Simulation summary

We ran PBEsol on Li₂MgI₄ (Cmmm) and found that its formation energy is -1.34 eV per atom.
We ran HSE12 on Ag₂CuAuSb₂ (P4̄m2) and found that its computed band gap is 0.00 eV.
When ZrTiSe2Te2 (P3m1) (-1% uniaxial strain along [11-20]) is calculated with HSE06+D3(BJ), the density of states within about 0.2 eV of the Fermi level is 0.215 states/eV per atom, the energy relative to the unstrained cell is 0.783 meV/atom and the uniaxial stress, positive in tension is -0.970 GPa.
We ran revTPSS on Mo3WN4 (P-6m2) (+0.8% uniaxial strain along [11-20]) and found that its computed band gap is 0.00 eV.
When MnRuPtAl (F-43m) is calculated with PET-OMat-S (machine-learned potential), the longitudinal speed of sound in a polycrystal is 5.439 km/s, the transverse speed of sound in a polycrystal is 2.955 km/s and the elastic Debye temperature is 407.2 K.
We ran PBEsol on YZrLi₂ (Fm3̄m) and found that its density of states within about 0.2 eV of the Fermi level is 1.357 states/eV per atom, its mean Fermi velocity is 2.298 10⁵ m/s, its shear modulus (Hill average) is 21.45 GPa, its Young's modulus (Hill average) is 55.22 GPa, its elastic constant C11 is 55.73 GPa and its elastic constant C12 is 36.94 GPa.
When CdMnS₂ (Pmm2) is calculated with LDA (remark: not the ground state; doubtful: it includes the strain energy of another functional's geometry), the formation energy is -0.46 eV per atom.
When W₂TiMoTe₈ (P6̄m2) (+0.75% uniaxial strain parallel to [112̄0]) is calculated with r2SCAN+rVV10, the density of states within about 0.4 eV of the Fermi level is 0.225 states/eV per atom, the energy relative to the unstrained cell is 0.458 meV/atom and the uniaxial stress, positive in tension is 0.777 GPa.
We ran HSE06 on TiTa₂Sb (P4₂/mmc) (remark: without LO-TO splitting) and found that its highest zone-center phonon is 304 cm⁻¹.
We ran r2SCAN+SOC on BaSrAgGe (R3m) and found that its volume is 39.3 Å³ per atom.
When In₂Al₂PAs₃ (P3m1) (-2.4% biaxial strain parallel to (101̄0)) is calculated with r2SCAN, the volume is 24.1 Å³ per atom.
When RuPdInGa (Pmmm) is calculated with BEEF-vdW, the computed band gap is 0.00 eV.
When RbZnAuS₂ (Cmme) is calculated with WC (remark: doubtful: it includes the strain energy of another functional's geometry), the formation energy is -0.76 eV per atom.
When Al₃GaS₄Se₂ (Cm) is calculated with r2SCAN, the hole mass (harmonic mean over directions) is 1.973 m_e.
We ran LDA on Cd₂SSe (P4̄m2) and found that its lowest optical phonon at the zone centre (negative if imaginary) is 40.36 cm⁻¹.
When CsMg₄P₂As (P4/mmm) is calculated with PBEsol (remark: doubtful), the mean electronic relative permittivity is 7.035 and the long-wavelength refractive index (mean over directions) is 2.652.